ScMoCr4 (F-43m) by HISS -> volume 13.2 Å³/atom
MgCd2O3 (magnesium cadmium oxide) (P-3m1) by M08-HX -> calculated smallest direct gap 5.345 eV
Sc8Zr2ZnHg (I4/mmm), +2% uniaxial strain along [110] by mBEEF -> density of states within about 0.4 eV of the Fermi level 1.277 states/eV per atom
Nb-Cr-Ru compound Nb2CrRu (Fm-3m) by r2SCAN -> lattice constant a 6.248 Å, density 9.229 g/cm³, mean distance to the nearest neighbour 2.705 Å
ZnSn4S2Se3 (Imm2), fixed Cd4ZnS2Se3 cell by PET-OMat-S (machine-learned potential) (remark: without LO-TO splitting) -> highest zone-center phonon 293 cm-1
RbTlO (rubidium thallium oxide) (R3m) by LDA -> formation energy -1.04 eV/atom
Ba2SrZr3O9 (barium strontium zirconium oxide) (P3m1) by PBEsol -> formation energy -3.36 eV/atom
Y2Co3Ge (yttrium cobalt germanide) (R-3m) by PBEsol+DMFT -> calculated band gap 0.00 eV
Ti2CuSbP2 (Pmm2) by HSE06 -> calculated band gap 0.00 eV
CoTe (cobalt telluride) (P63/mmc) by r2SCAN -> lowest optical phonon at the zone centre (negative if imaginary) 102.7 cm⁻¹
GaAl3BP5 (R3m), +1% biaxial strain in the (0001) plane by PBEsol -> energy relative to the unstrained cell 2.195 meV/atom, mean in-plane stress, positive in tension 1.865 GPa
BaMg3Te4 (barium magnesium telluride) (P4/mmm) by TASK -> hole mass (harmonic mean over directions) 0.418 m_e
MgZnTe2 (magnesium zinc telluride) (P-4m2), uniaxial strain ε = -2.4% along [001] by PET-MAD-S 1.6 (machine-learned potential) -> mean lattice thermal conductivity at 300 K 13.63 W/(m K), lattice thermal conductivity across the c axis at 300 K 14.40 W/(m K), lattice thermal conductivity along the c axis at 300 K 12.10 W/(m K), mean lattice thermal conductivity at 300 K with a single isotope of each element 14.22 W/(m K)
Fr6O2IBr (P-6m2) by HSE12 -> calculated band gap 2.68 eV
Bi2ScAlO6 (bismuth scandium aluminum oxide) (R3), +1.5% equibiaxial strain in (0001) by r2SCAN+D3(BJ) -> static dielectric constant 43.4
Ag2Li2SeTe (P-6m2) by N12 -> calculated band gap 0.00 eV
Si4CGe3 (P-4m2) by r2SCAN -> formation energy 0.24 eV/atom
Sc-Rh-Ni-In compound ScRhNiIn (F-43m) by PBEsol -> density of states within about 0.2 eV of the Fermi level 0.757 states/eV per atom, mean Fermi velocity 4.093 10⁵ m/s, Drude plasma energy (mean over directions) 5.270 eV, resistivity times mean free path, ρλ (mean over directions) 8.772 10⁻¹⁶ Ω m²
Ta2V (I4/mmm) by PBEsol -> density of states within about 0.2 eV of the Fermi level 1.501 states/eV per atom, mean Fermi velocity 4.034 10⁵ m/s, shear modulus (Hill average) 57.25 GPa, Young's modulus (Hill average) 157.0 GPa, elastic constant C11 294.2 GPa, elastic constant C12 147.2 GPa
wurtzite BeTe by MACE-MPA-0 (machine-learned potential) -> formation energy -0.39 eV/atom
As2Se3 (R-3m) by N12-SX -> calculated smallest direct gap 0.912 eV [experiment: As2Se3 (phase not stated): smallest direct gap = 2.0 eV (single crystal, 300 K, optical absorption)]
SnCa2GeCl8 (P-1) by r2SCAN+rVV10 -> formation energy -1.89 eV/atom
ilmenite-type ZnSiO3 by r2SCAN -> static dielectric constant 12.4
Hf-Pt-Ni-Ga compound HfPtNiGa (P-6m2) by PBEsol -> lowest optical phonon at the zone centre (negative if imaginary) 79.12 cm⁻¹, resistivity from phonons at 300 K (in the basal plane) 18.29 μΩ cm, resistivity from phonons at 300 K (along c) 44.17 μΩ cm, electron-phonon coupling constant λ 0.377, electrons' mean free path at 300 K 6.279 nm
Mg7ZnSi4 (magnesium zinc silicide) (P-43m) by SevenNet-0 (machine-learned potential) -> longitudinal speed of sound in a polycrystal 6.259 km/s, transverse speed of sound in a polycrystal 3.182 km/s, elastic Debye temperature 385.6 K
Ga4B2N4AsP (Cm) by PET-MAD-S 1.6+D3(BJ) (machine-learned potential) -> volume 11.7 Å³/atom
Zr-Ta-Ga compound ZrTa2Ga4 (I4/mmm) by r2SCAN -> resistivity from phonons at 300 K (in the basal plane) 38.08 μΩ cm, resistivity from phonons at 300 K (along c) 42.12 μΩ cm, electron-phonon coupling constant λ 0.211, electrons' mean free path at 300 K 10.52 nm
Hf-Zr-Co-Zn compound HfZrCo2Zn (Imm2), +2.25% strain along the [010] axis, no transverse cell relaxation by HSE12s -> density of states within about 0.2 eV of the Fermi level 0.568 states/eV per atom, energy relative to the unstrained cell 6.287 meV/atom, uniaxial stress, positive in tension 5.714 GPa
Al4S4TeSe (Cm) by PET-MAD-S 1.6+D3(BJ) (machine-learned potential) -> volume 22.3 Å³/atom
MgZn4O5 (I4/mmm) by r2SCAN+D3(BJ) (remark: doubtful: it includes the strain energy of another functional's geometry) -> formation energy -1.86 eV/atom
MgHfAu2Si2 (magnesium hafnium gold silicide) (P-6m2) by MACE-MPA-0 (machine-learned potential) (remark: without LO-TO splitting) -> highest zone-center phonon 288 cm-1
MgZn4Te2Se3 (P1) by r2SCAN -> static dielectric constant 9.5